bromine-modified amorphous Al₂O₃ (bare starting surface, 2.7 substitutions/nm², each replacing one O with 2 Br), A = 1.11 nm² per surface cell; r2SCAN+rVV10 (remark: a rebuilt layer, which a real surface needn't reach; from a provisional projection; one patch of a glass that a learned potential made); initial-state average ICOHP of the back bonds to O left unbroken, for surface Al that gains 1 added Br neighbors: -5.80 eV; bond-averaged ICOHP for intact back bonds from surface Al with 1 added Br to neighboring O, after modification: -5.48 eV
initially bare tetragonal SrTiO3(001), SrO-ended, after adsorbing 2.5 HCl per nm², 1.21 nm² cell; r2SCAN+rVV10 (remark: from a provisional projection); initial-state average ICOHP of the back bonds to O left unbroken, for surface Sr that gains 1 added Cl neighbors: -0.63 eV; bond-averaged ICOHP for intact back bonds from surface Sr with 1 added Cl to neighboring O, after modification: -0.55 eV
initially clean monoclinic WO₃(001) with 1.8 HBr per nm² adsorbed, A = 1.08 nm² per surface cell; r2SCAN+rVV10 (remark: from a provisional projection); initial-state average ICOHP of the back bonds to O left unbroken, for surface W that gains 1 added Br neighbors: -6.62 eV; bond-averaged ICOHP for intact back bonds from surface W with 1 added Br to neighboring O, after modification: -6.86 eV
rearranged bare monoclinic ZrO₂(001) after replacement of 0.9 O/nm² with 2 Cl each, A = 1.07 nm² per surface cell; r2SCAN+rVV10 (remark: from a provisional projection); initial-state average ICOHP of the back bonds to O left unbroken, for surface Zr that gains 1 added Cl neighbors: -4.67 eV; bond-averaged ICOHP for intact back bonds from surface Zr with 1 added Cl to neighboring O, after modification: -4.83 eV